{"compound": "bare α-quartz SiO2(0001), closed by siloxane bridges", "system": "etch step (*O)4Si + HF(g) + HF(g) → (*O)3SiF + *OH + HF(g) (HF breaking the Si-O back bond, with a second HF as the proton's relay), 1.44 nm² cell", "method": "transition-state theory on HSE06-D3(BJ)//r²SCAN+rVV10 with a ωB97M-V cluster correction", "remark": "r2SCAN+rVV10 missed its lab check on barriers; a higher saddle may lie on the way; a lower path may exist", "log₁₀ of the surface reaction rate constant k (s⁻¹) from the adsorbed state at 25 °C": -39.8, "log₁₀ of the surface reaction rate constant k (s⁻¹) from the adsorbed state at 250 °C": -18.3, "log₁₀ of the surface reaction rate constant k (s⁻¹) from the adsorbed state at 600 °C": -7.0}
{"compound": "Cl-covered Si(110)", "system": "reaction SiH2(g) + Cl* → SiH2Cl* (insertion in a surface bond) at a surface Si atom, 1.25 nm² cell", "method": "transition-state theory on r²SCAN+rVV10", "remark": "not checked against measurements; includes the strain of a crowded layer", "log10 k (s⁻¹) for barrier crossing from the adsorbed state, 400 °C": 8.1, "log10 k (s⁻¹) for barrier crossing from the adsorbed state, 600 °C": 8.8, "log10 k (s⁻¹) for barrier crossing from the adsorbed state, 800 °C": 9.3, "log10 k (s⁻¹) for barrier crossing from the adsorbed state, 1000 °C": 9.6}
{"compound": "Ge monolayer on Si(001)-(2×1), bare except at the reaction site", "system": "reaction SiHCl2* → SiCl2* + H* (decomposition of an adsorbed fragment; the group's H moves to a surface Ge atom that is two bonds from its site, and its Si atom bonds to a surface Ge atom that is three or more bonds from its site) at the two atoms of one dimer (Ge-SiHCl2 and Ge-H), 2.36 nm² cell", "method": "transition-state theory on HSE06-D3(BJ)//r²SCAN+rVV10", "remark": "r2SCAN+rVV10 missed its lab check on barriers; a bare dimer is flat rather than buckled in some state; a lower path may exist; a spin crossing wasn't calculated; its electronic state is in doubt", "common logarithm of the reaction rate constant over the barrier (s⁻¹) at T = 400 °C": 0.2, "common logarithm of the reaction rate constant over the barrier (s⁻¹) at T = 600 °C": 3.1, "common logarithm of the reaction rate constant over the barrier (s⁻¹) at T = 800 °C": 4.8, "common logarithm of the reaction rate constant over the barrier (s⁻¹) at T = 1000 °C": 6.1}